{"formula": "amorphous SiO2/largely crystalline HfO2 with a mixed oxide layer of 75% Li and 25% Pr", "xc": "r2SCAN", "remark": "a learned potential made the glass", "gate threshold voltage shift [V]": -0.906, "thickness added by the inserted layer [Å]": 1.416, "energy per cation with respect to the bulk crystalline oxide [eV]": -0.600}